Simulation summary

* Ga3AlSb4 (C2221), Sn substituting for Sb (next to 4 Ga), 1 in 16: MS1 (remark: doubtful: it includes the strain energy of another functional's geometry) substitutional energy 0.61 eV
* fluorite-type platinum dialuminide (Fm-3m, #225), Cd-on-Al substitution, 1 in 16: AM05 (remark: doubtful: it includes the strain energy of another functional's geometry) substitutional energy 1.14 eV
* tantalum(V) oxide (Cmmm, #65), Sb-on-Ta substitution, 1 in 8: MACE-MPA-0 (machine-learned potential) substitutional energy 5.64 eV
* Ta3 W5 (Im-3m, #229), Zr-on-Ta substitution, 1 in 12: r2SCAN substitutional energy 1.00 eV
* YAlCO (P63mc), N substituting for C, 1 in 8: LDA (remark: doubtful: it includes the strain energy of another functional's geometry) substitutional energy -1.90 eV
* Pd12 V1 (Im-3, #204), Au-on-Pd substitution, 1 in 24: HSE06 substitutional energy -0.14 eV
* eta-Fe<sub>5</sub>Si<sub>3</sub>, Sb-on-Fe substitution (15-fold site), 1 in 20: HSE06 substitutional energy 3.01 eV
* Fe2 Ni7 (P-31m, #162), Pd-on-Ni substitution (next to 6 Fe and 6 Ni), 1 in 21: PBEsol substitutional energy 0.35 eV